{"formula": "RhClI2", "case": "Se-for-I substitution in a sheet, 1 in every 16 substituted", "xc": "HSE12s", "electron affinity [eV]": 5.04}
{"formula": "monoclinic barium metavanadate", "sg": "P2_1/c, no. 14", "case": "(0 1 0) slab, 7.9 Å thick film", "xc": "DFT-PBEsol", "electron affinity [eV]": 3.95}
{"formula": "CuGa2AsSe2", "sg": "Cmc21", "case": "(010) surface, 3.4 Å film", "xc": "hybrid DFT (HSE06)", "electron affinity [eV]": 3.31}
{"formula": "rhombohedral InGeTe3", "sg": "R-3, no. 148", "case": "ultrathin sheet, 2 ML", "xc": "r2SCAN+D3(BJ)", "electron affinity [eV]": 4.36}
{"formula": "orthorhombic LiSnBr3", "sg": "Cmc2_1, no. 36", "case": "ultrathin sheet, 1L", "xc": "MS2", "electron affinity [eV]": 3.50}
{"formula": "tetragonal Ir2NiO6", "sg": "P4_2/mnm, no. 136", "case": "(0 0 1) slab, 4.6 Å thick film", "xc": "HSE12s", "remark": "doubtful", "electron affinity [eV]": 4.54}
{"formula": "M-type gadolinium tantalate", "case": "(1 1 0) slab, 14.4 Å thick film", "xc": "DFT-PBEsol", "electron affinity [eV]": 2.32}
{"formula": "orthorhombic In3GaP3Sb", "sg": "Amm2, no. 38", "case": "(0 1 0) slab, 16.7 Å thick film", "xc": "HISS", "electron affinity [eV]": 4.02}